Sr2SnZrO6 (space group Amm2), under 4 GPa pressure by PBE (remark: doubtful) => mh* (harmonic average over directions) 1.341 m_0
LaYTaNbO8 (space group P2) by PBEsol => mh* (harmonic average over directions) 1.855 m_0
NaCrSe2 (space group R-3m), -0.75% uniaxial strain along [1-100] by LDA (remark: doubtful) => mh* (harmonic average over directions) 3.384 m_0
SrBiO2I (space group Cmcm), under uniaxial strain of -1.5% in the [100] direction by PBEsol => mh* (harmonic average over directions) 1.582 m_0, strain energy per atom 1.429 meV atom⁻¹, uniaxial stress (tension positive) -1.395 GPa
yttrium orthoaluminate (space group R3m) by PBEsol (remark: doubtful) => mh* (harmonic average over directions) 1.583 m_0
ordered Ge0.5Sn2.5N4 (space group Pm) by mBJ (remark: doubtful) => mh* (harmonic average over directions) 2.331 m_0
sodium bismuth sulfide (space group R-3m), -0.8% (0001) biaxial strain by PW91 (remark: doubtful) => mh* (harmonic average over directions) 1.241 m_0
Pb4GeSeTe4 (space group R3m) by PBEsol => mh* (harmonic average over directions) 0.212 m_0
magnesium chromite (space group Cmc21) by vdW-DF-C09 (remark: doubtful) => mh* (harmonic average over directions) 6.293 m_0
BST50 (space group P4/mmm), ε = +2.4% along [100], all other strain components zero by PBEsol (remark: doubtful) => mh* (harmonic average over directions) 1.133 m_0
rock-salt cesium fluoride (space group Fm-3m), under 4 GPa pressure by r²SCAN+rVV10 => mh* (harmonic average over directions) 1.523 m_0
aluminium fluoride (space group Pm-3m) by WC (remark: doubtful) => mh* (harmonic average over directions) 2.268 m_0
ZrTi2GeO8 (space group P2) by PBE (remark: doubtful) => mh* (harmonic average over directions) 3.800 m_0
CdPO3 (space group R3), under uniaxial strain of +1.2% in the [0001] direction by PBE (remark: doubtful) => mh* (harmonic average over directions) 5.715 m_0
Zn3S2Se (space group I-4m2), -1.5% (001) biaxial strain by PBEsol => mh* (harmonic average over directions) 0.310 m_0, strain energy per atom 2.953 meV atom⁻¹, average in-plane stress (tensile positive) -1.371 GPa
Al2Se2ClBr (space group Pmm2) by LDA => mh* (harmonic average over directions) 0.454 m_0
CdZn4S4Se (space group R3m), -0.75% (0001) biaxial strain by PBEsol => mh* (harmonic average over directions) 0.327 m_0, strain energy per atom 1.166 meV atom⁻¹, average in-plane stress (tensile positive) -1.025 GPa
ordered Sn0.75Ge0.25O (space group C2/m), under uniaxial strain of +3% in the [001] direction by mBJ => mh* (harmonic average over directions) 2.385 m_0
ordered BeSe0.25S0.75 (space group P-43m) by SCAN => mh* (harmonic average over directions) 0.435 m_0
arsenic triiodide (space group R-3), under 2 GPa pressure by rev-vdW-DF2 => mh* (harmonic average over directions) 0.710 m_0
yttrium fluoride (space group Fm-3m) by mBJ => mh* (harmonic average over directions) 3.323 m_0
SnHf2SiO8 (space group Cmm2) by PBE => mh* (harmonic average over directions) 2.044 m_0
ordered Ge0.125Si0.875C (space group P3m1), under uniaxial strain of +1% in the [0001] direction by r²SCAN+rVV10 => mh* (harmonic average over directions) 0.585 m_0, strain energy per atom 1.767 meV atom⁻¹, uniaxial stress (tension positive) 5.476 GPa
BaPbHfZrO6 (space group Pmmm) by r2SCAN (remark: doubtful) => mh* (harmonic average over directions) 1.624 m_0
ordered CdSe0.25Te0.75 (space group Cm), (100) plane strained biaxially by +2.4%, remaining dimensions unchanged by PW91 => mh* (harmonic average over directions) 0.117 m_0, strain energy per atom 10.65 meV atom⁻¹, average in-plane stress (tensile positive) 1.914 GPa
CaPbZr2O6 (space group P4/mmm) by PBE (remark: doubtful) => mh* (harmonic average over directions) 1.874 m_0
TiRuO3 (space group R3c) by PBE => mh* (harmonic average over directions) 0.960 m_0
SnBiSbTe4, sheet, +3% uniaxial strain in its plane, at right angles to a shortest lattice vector, other dimensions held by PBE => mh* (harmonic average over directions) 0.403 m_0, strain energy per atom 4.865 meV atom⁻¹, 2D uniaxial stress σ (positive in tension) 2.142 N/m
Mg3SSeTe (space group P3m1), under 2 GPa pressure by WC => mh* (harmonic average over directions) 0.453 m_0
SnO, sheet, +2% uniaxial strain in its plane, at right angles to a shortest lattice vector by rSCAN (remark: doubtful: it relaxed to a cell whose proportions differ from the given one's by over 8%) => mh* (harmonic average over directions) 1.084 m_0, strain energy per atom -0.088 meV atom⁻¹, 2D uniaxial stress σ (positive in tension) 0.026 N/m
orthorhombic tantalum(V) nitride, +0.8% (001) biaxial strain by PBE (remark: doubtful) => mh* (harmonic average over directions) 0.557 m_0
ordered Sn0.5Si0.5S2 (space group P3m1) by r²SCAN+D3(BJ) (remark: doubtful) => mh* (harmonic average over directions) 0.804 m_0